Computed values

Q: What does rSCAN give for BaZrF6 (Fm-3m) (-2.25% biaxial strain in the (110) plane, other dimensions held)?
A: The calculated smallest direct gap is 7.999 eV.

Task: estimate the DFT (PBEsol) result for InCu₂AgAu₂ (P-6m2, no. 187).
Answer: volume 15.8 Å³/atom

Task: estimate the r2SCAN meta-GGA result for Ga₆PAs₅ (Cm, no. 8) (-3% biaxial (010) strain at constant perpendicular cell length).
Answer: energy relative to the unstrained cell 25.90 meV/atom and mean in-plane stress, positive in tension -6.460 GPa

Task: estimate the PET-OMat-S (machine-learned potential) result for Cu₂Pt₃Al₂ (R3m, no. 160).
Answer: shear modulus (Hill average) 54.95 GPa, Young's modulus (Hill average) 148.3 GPa, elastic constant C11 234.0 GPa, elastic constant C12 129.1 GPa, elastic constant C13 114.4 GPa and elastic constant C33 293.6 GPa

Q: What does rev-vdW-DF2 give for SnY4S7 (P-3m1)?
A: The volume is 25.0 Å³/atom.

Task: estimate the DFT (PBEsol) result for KLaSn2O6 (P4/mmm).
Answer: energy of formation -2.24 eV/atom

Q: What does PET-OMat-S (machine-learned potential) give for Sr2NiPt3Si4 (P-4m2) (remark: without LO-TO splitting)?
A: The top optical phonon is 318 cm-1.

Task: estimate the HSE06 hybrid DFT result for NiPb₂F₆ (P-3m1, no. 164) (in the Ba₂NiF₆ lattice).
Answer: mean distance to the nearest neighbour 2.102 Å and mean distance from the Pb site to its 12 nearest neighbours 2.830 Å

Q: What does DFT-LDA give for MnCo2Pb (Fm-3m) (-0.75% uniaxial strain along [001])?
A: The calculated band gap is 0.00 eV.

Task: estimate the r2SCAN meta-GGA result for Ti3Co13 (P-6m2) (at 16 GPa) (remark: doubtful).
Answer: lattice constant a 4.922 Å, lattice constant c 8.120 Å, density 8.866 g/cm³, mean distance to the nearest neighbour 2.399 Å, shortest distance from Ti to its first shell of neighbours 2.403 Å and longest distance from Ti to its first shell of neighbours 2.607 Å

Task: estimate the r2SCAN meta-GGA result for InRhFeHf (F-43m, no. 216).
Answer: volume 15.7 Å³/atom

Task: estimate the PET-OMat-S (machine-learned potential) result for AlP₅N₅As (P-6m2, no. 187) (remark: doubtful: it includes the strain energy of another functional's geometry).
Answer: energy of formation 1.01 eV/atom

Q: What does DFT (PBEsol) give for platinum disulfide (Pnnm, no. 58)?
A: The bulk modulus is 134 GPa.

Task: estimate the HSE06+D3 result for Bi₄P₂Se₃ (P-3m1, no. 164).
Answer: calculated band gap 0.72 eV

Q: What does r2SCAN meta-GGA give for Mg3HfAu4 (P4/mmm)?
A: The volume is 18.0 Å³/atom.

Task: estimate the PET-MAD-S 1.6 (machine-learned potential) result for Ga₂ScAg₃Se₆ (I-4, no. 82).
Answer: energy of formation -0.73 eV/atom